DFT results

formula, symmetry, system, functional, remark, result
MgF2(110), -, "reaction Mg* + F* + HCl(g) → MgCl* + HF(g) at a top Mg atom (originally bonded to 5 F), 1.58 nm² cell", r2SCAN+rVV10, not checked against measurements; a state may be metastable, energy of reaction for ligand uptake 0.85 eV
β-Si3N4(0001) with 6.0 OH and 6.0 NH per nm², -, "surface O atom (bonded to Si, and to Hf of the adsorbate; accepting an H bond from N; level with the adsorbate-free surface's top heavy atom) beside the adsorbed product of the step O-H* + Hf(NMe2)4 → O-Hf(NMe2)3* + HNMe2, coverage 0.67 per nm²", r2SCAN ΔSCF on r2SCAN+rVV10 geometries, "its lab check passed, but had no case like this; the surface is metastable, as it has a lower form; the product may have lower forms", "EB(O 1s) (adsorbate-free surface E_vac = 0, calibrated to one experimental line) 536.32 eV"
a-InGaZnO (In:Ga:Zn = 4:1:1), -, "O atom (of a hydroxyl; neighbours Ga at 1.96 Å (which has 4 O), In at 2.28 Å (5 O), In at 2.35 Å (5 O); H at 0.972 Å; 0.97 Å from the defect) at interstitial H (charge +1; as a hydroxyl; nearest metals Ga at 2.4 Å, In at 2.7 Å, In at 2.7 Å, Ga at 2.9 Å and Ga at 3.1 Å), smeared by 1 eV, energy axis anchored to the peak position measured for ZnO", r2SCAN with a full core hole, such values missed their lab check; a learned potential made the glass, "onset energy of the oxygen K-edge NEXAFS spectrum at the 0.25 Mb level 534.05 eV; centroid energy of the O K-edge absorption spectrum between 528 and 548 eV 539.25 eV; O K-edge XAS peak position (1st of 2 peaks) 535.9 eV; E_peak (O K-edge XAS, 2nd of 2 peaks) 539.4 eV"
gas-phase ion-pair formation e⁻ + InH2(OiPr) → InH(OiPr)⁺ + H⁻ + e⁻, -, -, CCSD(T)//ωB97X-D3(BJ), not checked against measurements, minimum energy thermochemically required for the reaction at 0 K 8.95 eV
"model native oxide of Cu: Cu2O(100), bridging OH coverage 5.6 per nm²", -, "reaction butanal → C4H7O* + H* (by C-H scission), cell footprint 1.43 nm²", optB88-vdW//r2SCAN+rVV10, r2SCAN+rVV10 missed its lab check on barriers, "activation energy from the adsorbed state 1.58 eV; transition-state level, with the zero of energy at the separated reactants 0.82 eV"
"hydroxylated monoclinic ZrO2(001), with 7.5 bridging OH per nm²", -, "reaction O-H* + O-HfCl3* → (O)2HfCl2* + HCl (later ligand exchange; following O-H* + HfCl4 → O-HfCl3* + HCl; the grafted Hf is bonded to two O and one OH of the surface), 1.07 nm² cell", r2SCAN+rVV10, not checked against measurements, "E_rxn to fully separated products 2.34 eV; ΔE_rxn (separated products, best site found) 1.57 eV; ΔEr to the adsorbed product state, prior to desorption 1.85 eV; energy cost of desorbing the gaseous product from the surface 0.49 eV"
Mo, "Im-3m, #229", hydrostatic tensile loading, r²SCAN, past the first instability in r2SCAN, smallest elastic wave modulus under an average linear strain of 6% 54.7 GPa; smallest elastic wave modulus under an average linear strain of 8% 42.0 GPa; smallest elastic wave modulus under an average linear strain of 12% 20.6 GPa
"clean, stepped (001) surface of silicon (2×1, SB steps, rebonded edge)", -, "reaction SbH3(g) → SbH2* + H* (dissociative adsorption) at two neighbouring rebonded atoms at a step's foot (bare Si and bare Si), cell cross-section 4.73 nm² parallel to the surface", r2SCAN+rVV10, "a structure isn't fully relaxed; the steps were kept buckled, though a level form with spins is lower in some methods", "ZPE correction to the reaction energy, separated reactants → product 0.09 eV"
vanadium- and nitrogen-doped TiO2 anatase (2 V in place of titanium and 2 N in place of oxygen in 8 formula units), -, "lowest-energy configuration found, zero stress, space group P21", r2SCAN+rVV10, not checked against measurements, proportion of the conduction band edge derived from oxygen states 0.06
reaction 5 Al(C2H5)3(g) + 2 Ni(CH2CHCH2)2(g) → Ni2Al3(s) + 2 Al(CH2CHCH2)(C2H5)2(g) + 11 C2H4(g) + 3 C2H2(g) + 15/2 H2(g), -, -, CCSD(T) with measured sublimation enthalpies and rev-vdW-DF2's formation energy of the solid, -, ΔrH(298 K) 10.08 eV
"thermal ALD of Rh on Rh(111) from RhF6, then N2H4", -, "doses: 10 Pa for 2 s then 100 Pa for 10 s, with 5 s purges", a mean-field microkinetic model on optB88-vdW//rev-vdW-DF2 (worse than guessing on published processes), "this model missed its lab check; saturation is unsure, as dense layers rebuild the surface; the window has gaps", high-temperature end of the ALD window for a scan from 50 to 400 °C 400 °C
clean (110) surface of tungsten, -, "MoOCl4 adsorbed on a full inhibitor layer of aniline (bound by aniline → C6H6N* + ½ H2; 2.0 per nm²), less one molecule per cell,, cell footprint 1.48 nm²", r2SCAN+rVV10, -, d_min(O_molecule–W_surface) 1.99 Å; d_min(Mo_molecule–W_surface) 2.56 Å; height of the precursor Mo atom above the topmost heavy atom of the undisturbed layer -0.2 Å; net Bader charge of the adsorbed molecule -2.32 e
Ga2O3 with an amorphous structure, -, "Ga atom (bonded to 5 O; 3.21 Å from the defect) at interstitial H (charge -1; as a hydroxyl; nearest metals Ga at 2.4 Å, Ga at 2.5 Å, Ga at 2.5 Å, Ga at 2.6 Å and Ga at 2.9 Å)", r²SCAN, "not checked against measurements; a learned potential made the glass; metals trap two of the electrons, and in HSE06 such forms are almost never as stable as charge +1; without the cell's charged background, about 0.2 eV higher per unit of positive charge; with the core hole its sign may differ", "Ga 1s binding energy shift in the initial-state approximation, relative to the Ga mean in the pristine film -0.04 eV; initial-state ΔBE(Ga 1s) vs. the same atom without the defect 0.03 eV"
"wz-AlN with Sc on 33.3% of all cation sites, ordered into alternate cation layers along c", -, "stress-free conditions, Al32Sc16N48 computational cell, 48 formula units reversing polarization by the lowest-barrier unconstrained path located", HSE06 on r2SCAN+rVV10 geometries, not checked against measurements, ΔEsw (switching barrier) 67.2 meV per formula unit
Zr5AlSn3, "P6_3/mcm, #193", r2SCAN lattice parameters and atomic positions, HSE06, -, "ρ₀λ product along a (constant mean free path approximation) 36.8 ×10⁻¹⁶ Ω m²; ρλ along the c axis at constant λ 12.5 ×10⁻¹⁶ Ω m²; product of bulk resistivity and electron mean free path ρ0λ (constant λ, conductivity averaged over directions) 22.3 ×10⁻¹⁶ Ω m²"
gaseous SiH3Cl⁺, -, "doublet, cation of: chlorosilane", ωB97X-D3(BJ), -, ZPE correction 0.636 eV; lowest harmonic vibrational frequency 474 cm-1; maximum harmonic vibrational wavenumber 2372 cm-1